* Ti<sub>3</sub>CrC<sub>2</sub>As<sub>2</sub> [P3m1], (10-12) slab, terminated by Ti over TiAs and, on the other side, terminated by Cr over TiAs: r²SCAN average surface energy 1.72 J m-2, mean tensile surface stress averaged over in-plane directions 2.6 N/m
* CdZnGe2As4 [I-4], (100) surface, ending in 2 As over CdZnGe2: r²SCAN outward displacement of the outermost As atoms relative to the slab centre -0.03 Å
* double perovskite La<sub>2</sub>ZnPtO<sub>6</sub>, V<sub>O</sub>, crystallographic site 4e, x/a = 0.35, y/b = 0.21, z/c = 0.05: r²SCAN with HSE06 band edges (remark: further charges may be stable) ZPL position for electron capture by a center of charge +1 2.22 eV, structural relaxation energy after a defect of charge +1 captures an electron 0.77 eV, average phonon energy ⟨ħω⟩ for electron trapping at a defect of charge +1 41 meV, lower bound on the Huang–Rhys factor S for electron capture in charge state +1 19.0, classical NMP barrier (e⁻ capture, initial charge state +1) 0.68 eV, vertical emission energy for radiative electron capture by the +1 state 1.45 eV
* ZnTe [F-43m], N on Te's site next to P on Te's site: HSE06 (remark: a lower state of N_Te–P_Te(+1) may be missing) metastable (+1/0) CTL above the VBM 0.26 eV, metastable (+1/0) CTL below the CBM 1.98 eV